First-principles data

* β-Ga₂O₃(100) contacted by LaC₂: r2SCAN interfacial energy -1.02 J/m2
* CdSe(0001) contacted by Ir: r2SCAN interfacial energy 1.67 J/m2
* AlGaN₂(101̄0) contacted by Ho: r2SCAN interfacial energy -3.33 J/m2
* ScAs on AlP(110): r2SCAN interfacial energy 0.29 J/m2
* GaN(0001̄) contacted by PdSn: r2SCAN interfacial energy 1.76 J/m2
* InAs(110) contacted by TiZn₂: r2SCAN interfacial energy 0.57 J/m2
* c-BN(110) contacted by LaSi₂: r2SCAN interfacial energy 2.81 J/m2
* CdSe(101̄0) contacted by Mo: r2SCAN interfacial energy 1.16 J/m2
* GaN(101̄0) contacted by Cr₃Ga: r2SCAN interfacial energy 2.22 J/m2
* Si(110) contacted by Ni₂Si, with B segregation: r2SCAN interfacial energy 1.13 J/m2
* Si(110) contacted by Hf₂Si, with P segregation: r2SCAN interfacial energy 0.76 J/m2
* ZnO(0001) contacted by CaAl₂: r2SCAN interfacial energy -6.43 J/m2
* 4H-SiC(0001̄) contacted by YPt₃: r2SCAN interfacial energy 0.95 J/m2
* GaN(0001̄) contacted by Pt₃Si: r2SCAN interfacial energy 1.22 J/m2
* InGaP₂(110) contacted by Ir: r2SCAN interfacial energy 0.72 J/m2
* GaAs(110) contacted by ZrB₁₂: r2SCAN interfacial energy 1.58 J/m2